First-principles data

compound, system, method, remark, result
Cu2ZnSiTe4(001) covered by Ni2Si(001), -, r2SCAN+rVV10, -, minimum interfacial distance 2.38 Å; dipole-induced potential shift at the interface 0.39 eV
Al0.9375Ga0.0625P/GaAs0.0625P0.9375 on GaAs0.0625P0.9375(001), -, HSE06 + SOC, -, electron barrier from Al0.9375Ga0.0625P into GaAs0.0625P0.9375 0.567 eV; hole barrier from Al0.9375Ga0.0625P into GaAs0.0625P0.9375 -0.613 eV; computed bandgap of Al0.9375Ga0.0625P 2.227 eV; computed bandgap of GaAs0.0625P0.9375 2.181 eV
aluminum replacing germanium or silicon at the interface between the Ge layer and the Si0.25Ge0.75(001) substrate, 1.59×10¹⁴ cm⁻², DFT (r2SCAN), the alloy is an ordered stand-in, dopant energy at the interface relative to that in bulk Si0.25Ge0.75 -0.13 eV; segregation energy from bulk Ge 0.03 eV; energy to move the impurity from the Si0.25Ge0.75 interior to the germanium interior -0.16 eV
"Ni2Si–Si(110) interface, with Y segregation", -, r2SCAN with HSE06 band edges, this method failed its lab check, φBn 0.39 eV; φBp 0.73 eV
B-terminated CuAl2-structured W2B(001)–La(001) interface, -, r2SCAN+rVV10, -, ideal work of separation (W_sep) 3.02 J m-2; work of adhesion (limited to the metal's work of cohesion) 1.68 J m-2; angle of contact 0 °; separation between the metal and substrate slabs 1.74 Å
film of Lu3Cd on amorphous Al2O3, -, r2SCAN with HSE06 band edges, a learned potential made the glass; doubtful, φBp 4.918 eV
I-42d CuInS2(110) on F-43m AlAs(110), -, r2SCAN+rVV10 with dielectric-dependent hybrid r2SCAN band edges, -, hole barrier from CuInS2 into AlAs 0.13 eV
Ge_Si at the PtSi(110)/Si(111) interface, 1.3×10¹⁴ cm⁻², DFT (r2SCAN), an idealized interface; this method failed its lab check, "barrier height for electrons (ΦB,n) 0.38 eV; ΦBp 0.39 eV"
"ZnSe1−xTex (x = 0.625)/Hg0.3125Cd0.5625Mg0.125S, (001) orientation, at the in-plane lattice constant of InP", -, HSE06 + SOC, -, electron barrier from ZnSe0.375Te0.625 into Hg0.3125Cd0.5625Mg0.125S -1.170 eV; hole barrier from ZnSe0.375Te0.625 into Hg0.3125Cd0.5625Mg0.125S 0.979 eV; computed bandgap of ZnSe0.375Te0.625 1.857 eV; computed bandgap of Hg0.3125Cd0.5625Mg0.125S 1.665 eV
film of SbSi3 on amorphous HfO2, -, DFT (r2SCAN), a learned potential made the glass, vacuum WF of the gate electrode with the dielectric removed 4.730 eV; work of separation W_sep without relaxation 1.196 J m-2
TaS2(0001) contact on c-BN(110), -, r2SCAN+rVV10 with HSE06 band edges, this method failed a lab check: a barrier's change between two metals on one substrate, φBn 3.76 eV; φBp 2.04 eV
Hg3AsSe4I bilayer, -, r2SCAN+rVV10, this method failed a lab check: normal stiffness, interlayer normal stiffness 43.9 GPa/nm